Computed values

r2SCAN run on nitrogen on the oxygen site with added hydrogen near the interface of a-HfO2 on a-In3GaZn2O8, within non-crystalline In3GaZn2O8, 2.6 Å from interface no. 1 (remark: one site in one model; a metastable level in HSE06; the glass itself may hold the carrier; the passivant doesn't stay bonded at the defect; a nearby site is lower; a lower state of another sort isn't counted; includes a wider rearrangement of the stack; the same calculation in HSE06 missed its lab check) finished: (+5/+4) charge transition level above the a-In3GaZn2O8 VBM = 1.04 eV